L21 TiCo2Al, vanadium substituting for Co, on 1 of 16 sublattice sites by r²SCAN (remark: doubtful) → density of states within about 0.4 eV of the Fermi energy 0.303 states/eV per atom, spin polarization ratio near the Fermi energy 72.12 %, net spin magnetization integrated over the cell 10 Bohr magnetons, maximum local spin moment 1.960 Bohr magnetons